First-principles data

beta-silicon nitride, substitutional carbon on the silicon site, charge +1, spin 1/2, about Cs symmetry, nucleus: Si with 4 N at 1.73 to 1.75 Å, 3.35 Å from the atom with the most spin, mean of 2 alike by r²SCAN on HSE06 geometries (remark: the isotropic part lacks core polarization) => isotropic ²⁹Si hyperfine parameter A_iso 3.29 MHz, anisotropic HF interaction constant b for ²⁹Si (defined by A∥ = a + 2b) -0.62 MHz
diamond cubic silicon (Fd-3m), germanium at a substitutional site paired with zinc at a substitutional site, charge 0, spin 1, about Cs symmetry, nucleus: Si with 4 Si at 2.36 to 2.37 Å, 7.73 Å from the atom with the most spin, mean of 2 alike by HSE (remark: the ground state is unsure; the isotropic part lacks core polarization) => isotropic ²⁹Si hyperfine parameter A_iso -6.02 MHz, anisotropic HF interaction constant b for ²⁹Si (defined by A∥ = a + 2b) -2.40 MHz
α-quartz silicon dioxide (P3_221), fluorine at an interstitial site paired with fluorine at an interstitial site, charge -1, spin 1/2, about C1 symmetry, nucleus: Si with 4 O at 1.60 to 1.63 Å, 3.44 Å from the atom with the most spin by DD-PBE0 on HSE06 geometries (remark: this charge is never the stable one; HSE06, which gave the structure, may spread the hole too far; the isotropic part lacks core polarization) => isotropic ²⁹Si hyperfine parameter A_iso 12.8 MHz, anisotropic HF interaction constant b for ²⁹Si (defined by A∥ = a + 2b) -0.88 MHz
4H-silicon carbide (P6_3mc), substitutional tungsten on the silicon site, 4H polytype, charge 0, spin 1, on the quasi-cubic site of Si, about C3v symmetry, nucleus: Si with 4 C at 1.87 to 1.91 Å, 3.03 Å from the atom with the most spin, mean of 3 alike by r²SCAN on HSE06 geometries (remark: the isotropic part lacks core polarization) => isotropic ²⁹Si hyperfine parameter A_iso -36.8 MHz, anisotropic HF interaction constant b for ²⁹Si (defined by A∥ = a + 2b) -1.48 MHz